Computed values

With HSE06 on r²SCAN geometries, we obtain for an O atom (bonded to 2 In, 1 Ga and 1 Zn at 1.95 to 2.26 Å) in amorphous oxide with a metal composition of In:Ga:Zn = 1:1:2 (defect-free, melt-quenched sample 6) (remark: such values missed their lab check; a learned potential made the glass) a C_Q(¹⁷O) of -2.76 MHz. With harmonic transition-state theory on r²SCAN+rVV10//rev-vdW-DF2, we obtain for the reaction CCHOH* + O* → CCHO* + OH* on the Ru(0001) surface (remark: the same calculation in rev-vdW-DF2 missed its lab check on barriers) a log10 of the forward reaction rate per site in s⁻¹ at unit coverages and 200 °C of 7.5, a log10 of the forward reaction rate per site in s⁻¹ at unit coverages and 300 °C of 8.6 and a log10 of the forward reaction rate per site in s⁻¹ at unit coverages and 400 °C of 9.4. With ωB97M(2)//PBE0-D3(BJ), we obtain for the gas-phase reaction Si(OMe)3(OEt) → Si(OH)(OMe)3 + C2H4 (remark: not checked against measurements) a single-step enthalpy barrier at 298 K of 261.5 kJ mol⁻¹. With a mean-field microkinetic model on rev-vdW-DF2 (worse than guessing on published processes), we obtain for thermal ALD of RhSi on Si-terminated MnP-type RhSi(011) (axes b < a < c) from RhCp(CO)2, then SiHCl3, then H2 (doses: 10 Pa for 2 s then 100 Pa for 10 s then 100 Pa for 10 s, with 5 s purges) (remark: this model missed its lab check; the model has no sink for the precursor's carbon, so any that stays limits growth; some by-products' volatility is assumed; no growth of RhSi; that may be false, as this functional puts deposition too far uphill) a net areal density of Rh atoms added per cycle at 200 °C of 0.00 atoms/nm² and a net areal density of Si atoms added per cycle at 200 °C of 0.00 atoms/nm².